DFT results

At the evGW0@r2SCAN level, LiLa2CuO2S2 in #115 (+0.8% biaxial strain parallel to (100)) shows a calculated band-gap energy of 3.6 eV.
According to r²SCAN, RbKMgGeO4 in I-4 has a formation enthalpy of -2.2 eV atom⁻¹.
According to HSE06, Na2Se5 in C2/m has a formation enthalpy of -0.5 eV atom⁻¹.
At the r²SCAN level, ordered Cd0.5Hg0.5Te in #122 (remark: doubtful: two programs disagree under PBEsol) shows an orientation-averaged linear thermal expansion coefficient αL(300 K) of 5.804 ppm/K.
According to HSE06, AuCuIn2Te4 in #121 has a calculated band-gap energy of 0.4 eV.
According to DD-RSH-CAM, BeCdSe2 in #26 has a calculated band-gap energy of 3.0 eV.
According to r²SCAN, CaCu2SiS4 in I-42m has a volume per atom of 20 A^3/atom.
According to r²SCAN, tetragonal rutile tin dioxide (-1% [001] uniaxial strain) has an average transverse strain of 0.353 %.
According to PBEsol, Cu3BiS4 in #121 has a formation enthalpy of -0.3 eV atom⁻¹.
According to r²SCAN, B2 ruthenium aluminide (sheared by +3% between the [001] and [110] axes) has a lowest optical phonon frequency at Γ (imaginary shown as negative) of 303.6 cm⁻¹.
At the HSE06+D3 level, ZrS3 in P21/m (+1% uniaxial strain along [100]) shows a volume per atom of 21 A^3/atom.
At the PBEsol level, FeTaF6 in #225 shows a magnetic moment of 0.4 μB per atom.
At the r²SCAN level, NbRh in #10 (under 9 GPa pressure) shows a cell length a of 4.806 angstrom, a b of 2.805 angstrom, a unit-cell edge length c of 6.929 angstrom, a ρ of 10.76 g/cm3, a mean NN distance of 2.711 angstrom and a minimum first-shell distance around Rh of 2.703 angstrom.
At the SevenNet-l3i5 (machine-learned potential) level, Ru3Zn2Si in #65 (at the lattice parameters of Ru3Al2Si) shows a lowest optical phonon frequency at Γ (imaginary shown as negative) of 58.83 cm⁻¹.
According to PBEsol, AlBAs2 in #115 (-0.5% biaxial strain parallel to (001)) has an E_strained − E_unstrained of 0.498 meV per atom and a mean in-plane stress σ∥ (positive = tensile) of -0.875 GPa.
According to OFR2, W2Al in #139 has a density of states within about 0.2 eV of the Fermi energy of 0.727 states/eV per atom and a mean carrier speed at the Fermi energy of 3.786 10⁵ m/s.
According to PET-OMat-S (machine-learned potential), InGa3P2Sb2 in #160 (at the lattice parameters of InGa3As2Sb2) (remark: without LO-TO splitting) has an ω_max(Γ) of 317 cm⁻¹.
At the MACE-MPA-0 (machine-learned potential) level, barium aluminum niobate in #225 shows a bulk modulus of 159 GPa.
According to HSE06, Ag2CdSnS2Se2 in #42 has a calculated direct band gap of 0.971 eV.
According to DD-PBE0, MgHg3S3Te in #31 has a calculated band-gap energy of 1.1 eV.
According to SCAN+rVV10, Li4PbSb2 in #166 (remark: doubtful: the cell isn't fully relaxed) has a volume per atom of 22 A^3/atom.
At the HSE06 level, Ti2NbMoN2 in Imm2 shows a calculated band-gap energy of 0.0 eV.
At the AK13 level, KMg4Sb3 in R-3m shows a harmonic average of the effective mass of holes over crystal directions of 0.464 mₑ.
According to MS2, MoCr2Al in #225 (remark: doubtful) has a volume per atom of 14 A^3/atom.
At the rVV10 level, tantalum tetrafluoride in #139 ((001) biaxial strain, ε∥ = -3%, ε⊥ = 0) (remark: without LO-TO splitting) shows an ω_max(Γ) of 628 cm⁻¹.
According to r²SCAN, BaAg2SiS4 in #23 has a volume per atom of 23 A^3/atom.
According to HSE06, Al3GaAs2Sb2 in #5 has a volume per atom of 26 A^3/atom.
At the rSCAN level, TiAuAl in #216 shows an electron effective mass m* of 0.72 mₑ.
According to r²SCAN, ordered Mg0.25Zn0.75Te in #215 has an ε(0) of 10.
At the PBEsol level, Al2Ga2SiO8 in #12 shows an ε(0) of 10.
At the r2SCAN+D3(BJ) level, ordered Mg0.25Cd0.75O in #65 (remark: doubtful: it includes the strain energy of another functional's geometry) shows a formation enthalpy of -1.7 eV atom⁻¹.
At the PBEsol level, Sc2InGa3N6 in #164 (remark: without LO-TO splitting) shows an ω_max(Γ) of 655 cm⁻¹.